{"compound": "ReSnTeS2Se", "space_group": "Cm", "method": "vdW-DF", "average DOS within approximately ±0.4 eV of the Fermi level [states/eV per atom]": 0.404}
{"compound": "Ti₂AlO₅", "space_group": "Cmcm", "method": "LDA", "average DOS within approximately ±0.4 eV of the Fermi level [states/eV per atom]": 0.451}
{"compound": "Ba₂Mg₆PbSi₂", "space_group": "Cm", "method": "HSE", "average DOS within approximately ±0.4 eV of the Fermi level [states/eV per atom]": 0.301}
{"compound": "C₄H₁₀N₂Se₄", "space_group": "P2₁/c", "method": "rVV10", "average DOS within approximately ±0.4 eV of the Fermi level [states/eV per atom]": 0.138}
{"compound": "Pt₄S₅Te₃", "space_group": "Pm", "system": "+1.5% shear strain between [100] and [010]", "method": "MS0", "average DOS within approximately ±0.4 eV of the Fermi level [states/eV per atom]": 0.222}
{"compound": "LaMnPtGe₂", "space_group": "I4̄m2", "system": "-3% biaxial strain in the (001) plane", "method": "r²SCAN", "average DOS within approximately ±0.4 eV of the Fermi level [states/eV per atom]": 0.400, "largest single-site spin moment (m_max) [Bohr magnetons]": 3.920, "strain-induced change in total energy [meV atom⁻¹]": 21.22, "average of the two in-plane principal stresses (tension taken as positive) [GPa]": -5.901}
{"compound": "CrRh2S4", "space_group": "Fd-3m", "method": "r²SCAN", "average DOS within approximately ±0.4 eV of the Fermi level [states/eV per atom]": 0.600, "largest single-site spin moment (m_max) [Bohr magnetons]": 3.497}
{"compound": "Sr₄ZnCd", "space_group": "P4/nmm", "method": "GGA-PBEsol", "average DOS within approximately ±0.4 eV of the Fermi level [states/eV per atom]": 0.865}
{"compound": "CoFe₇B₄", "space_group": "Amm2", "system": "at 12 GPa", "method": "GGA-PBEsol", "average DOS within approximately ±0.4 eV of the Fermi level [states/eV per atom]": 0.897, "spin polarization near E_F [%]": -2.61, "largest single-site spin moment (m_max) [Bohr magnetons]": 1.722}
{"compound": "Sc₂Pt₈P", "space_group": "P4/mmm", "system": "at 4.5 GPa", "method": "N12", "average DOS within approximately ±0.4 eV of the Fermi level [states/eV per atom]": 0.379}
{"compound": "Ti4Te5S3", "space_group": "Cm", "method": "TM", "average DOS within approximately ±0.4 eV of the Fermi level [states/eV per atom]": 0.424}
{"compound": "Sc2Co3Si", "space_group": "P63/mmc", "method": "HSE12s", "average DOS within approximately ±0.4 eV of the Fermi level [states/eV per atom]": 0.373}